We ran RPBE + defect scattering theory on a N–vacancy defect pair (N_{i}–V_{Al}) in tetragonal Al-Nb compound Al3Nb (space group I4/mmm, No. 139) (D0_22 phase, vacant Al 4d site) (remark: not checked against measurements; only the initial slope, as a whole at.% may add far less) and found that its Δρ_0,avg/c in the dilute limit is 229 μΩ cm per at.%.
When Pt(MeCp)Me3 adsorbed on bare monoclinic HfO2(001) (molecularly adsorbed at 0.95 per nm²) is calculated with r2SCAN+rVV10 (remark: partly dissociated, with a bond stretched by over 18%; the surface is metastable, as it has a lower form; a bond of the surface opens), the substrate deformation energy E_def,sub is 1.75 eV, the energy cost of distorting the adsorbate from its free geometry to its adsorbed geometry is 2.37 eV, the ΔE_int of the deformed adsorbate and slab is -6.68 eV and the non-local van der Waals contribution to the adsorption energy is -0.88 eV.
We ran HSE06 on r2SCAN geometries on an O atom (neighbours Ga at 1.87 Å (which has 4 O), Ga at 1.87 Å (4 O), Ga at 2.07 Å (3 O); 3.14 Å from the defect) at an O vacancy (charge 0; the missing O was bonded to 3 Ga; nearest metals Ga at 1.4 Å, Ga at 1.5 Å, Ga at 2.8 Å, Ga at 3.4 Å and Ga at 3.6 Å) in a-GaZnO (Ga:Zn = 2:1) (remark: such values missed their lab check; a learned potential made the glass; includes a lasting rearrangement of the glass) and found that its ¹⁷O quadrupolar coupling constant C_Q is 6.20 MHz and its quadrupolar asymmetry parameter η_Q is 0.41.
We ran optB86b-vdW on a parallel bilayer of CdI2-type ZnBr2 on ZrSe2 sliding from AbC AbC to AbC BcA stacking (registry given bottom first, anions in caps, strained to a shared lattice constant a) (remark: not checked against measurements) and found that its lattice parameter is 3.751 Å, its Δ(V_vac,top − V_vac,bottom) is -53.7 mV and its switchable out-of-plane polarization P_2D (half the absolute change in dipole per area) is 0.238 pC/m.
When a free-standing [001] nanowire (d = 0.85 nm) of tetragonal Ta2Si (tantalum silicide) (space group I4/mcm, No. 140) (modeled as a periodic Ta12Si6 cell of 18 atoms) is calculated with r²SCAN (remark: magnetic here, unlike the bulk, perhaps spuriously; functionals differ widely on its moments), the max. site magnetic moment is 0.34 μB, the minimum local magnetic moment (negative if antiparallel to the largest) is -0.13 μB and the summed site magnetic moments Σm_i per 18-atom cell is 0.65 μB.
When the aqueous oxidation of the Si-H bond of Si-H on the dimer of a nine-atom cage cut from Si(100) and capped with H (a cluster model of silicon) by peracetic acid with HF (3 further explicit waters, etchant at 1 mol/L, its parts already together, one-step oxidation) is calculated with ωB97M-V/SMD//B3LYP-D4 (remark: this method missed its lab check), the ΔG_RC relative to isolated reactants (T = 25 °C) is 20.4 kJ/mol, the Gibbs energy of activation Δ‡G from separate reactants (T = 25 °C, making Si–O and H–O, breaking Si–H and O–O, transferring 4 H) is 133.4 kJ/mol and the Gibbs energy ΔG of the post-reactive complex relative to the reactants at infinite separation (25 °C) is -385.8 kJ/mol.
We ran finite-field PBEsol on those unreacted Si-H bonds that were held in place (8 per cell) around the step Ge2H6(g) → GeH3* + GeH3* (at two bonded surface atoms (bare Si and bare Ge)) on Si(110) slab with H atoms on the remaining surface sites (A_cell = 1.3 nm²) (remark: not checked against measurements; the product may have lower forms; each bond is taken as a local mode) and found that its total integrated IR intensity of their stretching bands after the step (out-of-plane polarization) is 39 km/mol.
When ZnEt2 adsorbed on amorphous Ta2O5 with 4.7 OH per nm² (coverage 0.79 per nm², intact) is calculated with r2SCAN+rVV10 (remark: one small patch, and a learned potential made the glass; the surface is metastable, as it has a lower form), the shortest bond from adsorbate Zn to surface O is 2.21 Å and the largest-magnitude change in Zn-C bond length on adsorption (signed) is 0.040 Å.
When a Zn–H defect pair (Zn_{Ga}–H_{i}) in CuAu-I ordered InGaAs2 (In and Ga in alternate (001) planes (the real alloy is mostly random), charge 0, atom: As with 1 H at 1.52 Å, 1 Ga at 2.46 Å and 2 In at 2.64 Å, 1.5 Å from the defect) is calculated with r²SCAN, the ground-state Bader charge of As is -0.27 e and the defect-induced change in the Bader charge on arsenic is 0.42 e.
We ran PBEsol on a random distribution of Ga on the Al sublattice of cubic Al (space group Fm-3m, No. 225) (25.0 for every 100 atomic sites of the perfect crystal) (remark: a cell changed shape, which a film might not allow) and found that its ρ_calc is 3.78 g/cm3 and its volume change relative to the perfect crystal with the same number of lattice sites (uncertainty at least 0.5 percentage points) is 2.1 %.
When a P dopant on an O site (PO) in bixbyite In2O3 (space group Ia-3, No. 206) (q = +3, P displaced from the lattice site on relaxation, similar to a vacancy–interstitial complex, without phonon–carrier scattering) is calculated with HSE06 (partly with r2SCAN force constants) + T-matrix and Boltzmann transport (remark: the same calculation in r2SCAN missed its lab check on dopants that give free carriers; the defect's scattering is probably a little low), the number density of defects degrading the 300 K lattice thermal conductivity by 10% is 9.8e+18 cm⁻³ and the number density of defects degrading the 300 K lattice thermal conductivity by 50% is 2e+20 cm⁻³.
We ran CCSD(T)//ωB97X-D3(BJ) on the gas-phase ligand exchange SiH3I + AlH3 → SiH4 + AlH2I (remark: not checked against measurements) and found that its Δ_rH(298 K) is -77.7 kJ/mol.
We ran rev-vdW-DF2 on atomic H adsorbed on Ru(10-15) precovered with 1.2 dmbd per nm² (1.69 nm² cell, dmbd: 2,3-dimethylbutadiene) (remark: this method missed its lab check on clean surfaces) and found that its E_form (ref. H2(g)) is -0.67 eV.
We ran HSE06 ΔSCF on r2SCAN geometries on a vacancy of S next to a vacancy of S in zinc-blende ZnS (space group F-43m) (charge 0, atom: Zn with 2 S at 2.41 to 2.47 Å and 2 Zn at 2.64 to 2.86 Å, part of the defect) (remark: such values missed their lab check, which had only other elements) and found that its Zn 2p core-level shift relative to the perfect crystal is 0.36 eV.
We ran LAK on r2SCAN geometries on InAlP2 in the P-4m2 structure with 12.5% Cd occupancy of the Al sublattice (1.4×10²¹ cm⁻³) (ordered-alloy model without spin-orbit coupling, periodic arrangement of neutral dopant atoms, undoped bulk r2SCAN cell dimensions) (remark: the same calculation in HSE06 missed its lab check) and found that its calculated hole-induced band gap change in the pristine host (jellium model, equal carrier density) is 0.048 eV, its m*_opt (undoped host + jellium, same hole concentration) is 0.740 m0 and its unscreened plasmon energy of the undoped host at matched hole density in a homogeneous neutralizing background is 1.59 eV.
We ran HSE06 ΔSCF on r2SCAN+rVV10 geometries on a Ga atom (bonded to 3 C, and to As of the surface) of intact adsorbed GaEt3 on bare, unpassivated (110) GaAs (adsorption density 0.74 nm⁻²) (remark: not checked against measurements; at best metastable, as a reacted form is lower) and found that its ΔE_B Ga 2p3/2 relative to GaEt3 in the gas phase, Ga with 3 C neighbours is -1.95 eV.